Simulation summary

DFT (r2SCAN) run on InSr2NaBr6 [R3] finished: static dielectric constant = 8.6
DFT-PBEsol run on Al8P7As [F-43m] (remark: without LO-TO splitting) finished: highest optical phonon frequency at Γ = 429 cm-1
PET-OMat-S (machine-learned potential) run on Be3Cd3S2Se4 [P3m1] finished: stiffness matrix element C44 = 21.81 GPa, ν_H = 0.319, longitudinal sound speed in the polycrystalline material = 4.337 km/s, S-wave velocity of the polycrystalline material = 2.236 km/s, Debye characteristic temperature from elastic data = 265.4 K
DFT (r2SCAN) run on marcasite FeS2 [Pnnm], at 2 GPa finished: Debye characteristic temperature from elastic data = 732.6 K [observed: FeS2 (phase not stated) at ambient pressure: Debye temperature = 645 K (calorimetric, low-temperature limit)]